Task: estimate the HSE06 result for Cu replacing Ti in tetragonal TiSrO3 (charge -1, spin 1, about C1 symmetry, nucleus: Sr with 12 O at 2.67 to 2.87 Å, 3.34 Å from the atom with the most spin, mean of 6 alike) (remark: some of the distortion may be the host's own).
Answer: quadrupole coupling eQVzz/h of ⁸⁷Sr -4.68 MHz, field-gradient asymmetry η 0.85, net spin on the atom (in its Voronoi cell) -0.002 electrons, net s spin on the atom (in its PAW sphere) -0.001 electrons and net d spin on the atom (in its PAW sphere) -0.001 electrons